## InPd$_{3}$Sr$_{2}$ [#166]
r2SCAN results
formation energy: -0.7 eV/atom

## Sn$_{3}$CuZr$_{5}$ [#193]
r2SCAN results
formation energy: -0.6 eV/atom

## kyawthuite (BiSbO4) [C2/c]
r²SCAN+rVV10 results
formation energy: -1.6 eV/atom

## parkerite-type Bi$_{2}$Pd$_{3}$Se$_{2}$
r²SCAN+rVV10 results
formation energy: -0.4 eV/atom

## VSrS$_{3}$ [#36]
r2SCAN results
formation energy: -1.5 eV/atom

## Au$_{3}$CsTe$_{3}$ [#223]
r²SCAN+rVV10 results
formation energy: -0.3 eV/atom

## Ga$_{2}$ZnGeN$_{4}$ [#121]
HSE06+D3 results
formation energy: -0.5 eV/atom

## Zn$_{4}$CdSe$_{5}$ [#82]
r2SCAN results
formation energy: -0.8 eV/atom

## TcScGe [#189]
r2SCAN results
formation energy: -0.7 eV/atom

## MoGe$_{2}$ [#180]
r2SCAN results
formation energy: -0.1 eV/atom

## Sc$_{5}$SbTe$_{5}$ [#12]
r²SCAN+rVV10 results
formation energy: -1.4 eV/atom

## Sr3AsP2 [P-62m]
HSE06 results
formation energy: -1.2 eV/atom

## Ti3GeO8 [Cmmm]
r²SCANh results
formation energy: -3.0 eV/atom

## BiBaSb [#11]
vdW-DF-cx results
formation energy: -0.8 eV/atom

## ruarsite (RuAsS) [#14]
r2SCAN results
formation energy: -0.6 eV/atom

## Zn2SiTe4 [I-4]
vdW-DF3-opt2 results
formation energy: -0.2 eV/atom

## Al$_{4}$CoSr [#51]
revTPSS results
formation energy: -0.3 eV/atom

## Ni$_{2}$CoSc$_{4}$ [#166]
revTPSS results
formation energy: -0.3 eV/atom

## Re$_{2}$W$_{3}$Ta$_{2}$ [#139]
r2SCAN results
formation energy: -0.2 eV/atom

## In$_{3}$AgSb$_{2}$Te$_{2}$ [#115]
HSE06+D3 results
formation energy: -0.2 eV/atom

## 4Hb-TaS$_{2}$
r²SCAN+rVV10 results
formation energy: -1.2 eV/atom
experimental value: TaS2 (phase not stated): formation enthalpy = -84.6 kcal/mol (298 K)

## double perovskite WCa$_{3}$O$_{6}$
HSE06 results
formation energy: -2.8 eV/atom
experimental value: formation enthalpy = -2930.5 kJ/mol (298 K)

## Sc$_{4}$SiS$_{2}$ [#63]
r2SCAN results
formation energy: -1.5 eV/atom

## Zn$_{2}$GeO$_{4}$ [#74]
HSE06 results
formation energy: -1.6 eV/atom